First-principles data

- layered hexagonal (held flat) AlN with Ga on 4.17% of the cation sites and La on 4.17% of the cation sites, stress-free, one quasi-random Al44Ga2La2N48 cell: HSE06 on r2SCAN+rVV10 geometries (remark: not checked against measurements) VBO vs. wurtzite phase, anion-site alignment 0.81 eV, E$_{CBM}$ − E$_{CBM}$(wurtzite), aligned at the anions 0.08 eV
- aqueous [In(C2H8N2)3]³⁺, octahedral, singlet, ligand bound by 6 amine N; ligand, in any protonation state: ethylenediamine: B3LYP-D4/C-PCM with 12 explicit outer waters mean length of the In–N bonds to the ligand's amine donors 2.291 Å, number of H-bonds donated to outer-shell waters 7, number of hydrogen bonds donated to the solute by outer-shell water molecules 0.00
- a-SiCN:H with 21 at.% H (modeled as Si$_{46}$N$_{32}$C$_{26}$H$_{28}$), one H2O molecule, at one cell's bottleneck, in a ring of 10 Si, 6 C and 4 N atoms, centred 1.71 Å from the nearest atom of the undisturbed glass, closest contact H to H 1.60 Å: r2SCAN+rVV10 (remark: the glass is a bond-switching model; for the intact gas, which may also react with the glass) hop length 3.6 Å, maximum host-atom displacement between the endpoints of the migration step 0.5 Å, E$_{m}$ of that single hop from its higher-energy site (coarser settings) 0.37 eV, activation energy for that single hop out of the deeper well (coarser computational settings) 0.51 eV
- wurtzite GaN [P63mc], S on N's site next to Zn on Ga's site, charge 0, Cs symmetry, local vibrational mode: the 2nd highest of 3, in a phonon gap: PBEsol at r2SCAN's lattice (remark: its lab check passed, but had no case like this) harmonic vibrational frequency 402 cm⁻¹
- unsaturated bond on a Si atom bonded to three C atoms, close to the interface of SiO$_{2}$ on the polar faces of 4H-SiC, model 3, 0.6 Å into the 4H-SiC from interface 1, the Si face, (0001), of 4H-SiC against SiO2, total charge 0, reaction: Si• + HCl → Si-Cl + H: RPBE (remark: one path at one site in one model; not checked against measurements) E(separated products) − E(separated reactants) 0.66 eV
- H abstraction from N$_{2}$H$_{4}$* forming NH$_{2}$NH* and H* on Mo(110) functionalized with 2.3 acac per nm², 1.75 nm² cell, acac: acetylacetonate: rev-vdW-DF2 (remark: this method missed its lab check on clean surfaces' barriers; the layer has a lower arrangement that the search missed) activation energy (E$_{a}$) relative to the adsorbed reactant state 0.96 eV, E$_{TS}$ − E(separately adsorbed products) 1.73 eV
- 4H-SiC [P63mc], Mg on Si's site next to Sc on Si's site, 4H polytype, charge -1, spin 1, on the hexagonal site of Si and the quasi-cubic site of Si, about C1 symmetry, nucleus: Mg with 4 C at 2.06 to 2.14 Å, part of the defect, 2.09 Å from the atom with the most spin: DD-PBE0 on HSE06 geometries (remark: the ground state is unsure; the isotropic part lacks core polarization) isotropic part of the ²⁵Mg hyperfine tensor 5.21 MHz, axial component b of the ²⁵Mg hyperfine tensor (A$_{∥}$ = A$_{iso}$ + 2b) -1.50 MHz
- bare diamond(100), with symmetric dimers (2×1), C atom (bonded to 3 H and C; C-C 1.49 Å) of intact adsorbed acetylacetone (enol), adsorption density 0.99 nm⁻²: r2SCAN on r2SCAN+rVV10 geometries (remark: at best metastable, as a reacted form is lower) atoms-in-molecules (AIM) charge on C in the ground state -0.04 e, final-state Bader charge of C, including the core-hole charge -1.14 e, Bader electron gain ΔN of the adsorbate in response to core ionization (overestimates the transferred charge) 0.33